First-principles data

orthorhombic Ge3Y [Cmcm] / r²SCAN-L / density of states within about 0.2 eV of the Fermi energy: 0.307 states/eV per atom
hexagonal AuCl2K [P63/mmc] / r2SCAN / formation enthalpy: -1.2 eV atom⁻¹
tetragonal Ga2MgTi [P4/mmm] / LDA / formation enthalpy: -0.3 eV atom⁻¹
tetragonal Br5ClSTl2 [I4mm] / PBEsol / effective mass of electrons: 0.32 m₀
In2Se2BrI [Cm], on the lattice of In2Te2BrI / r²SCAN+D3(BJ) / lowest ω_opt(Γ) (< 0 if imaginary): 26.29 cm⁻¹
cubic CaCdCu4 [F-43m] / r2SCAN / formation enthalpy: -0.1 eV atom⁻¹
RbSe [Immm] / PBEsol / cell volume per atom: 41 Å³/atom
tetragonal AsBa2 [I4/mmm], +3% biaxial strain in the (100) plane / HSE06 / computed band gap: 0.0 eV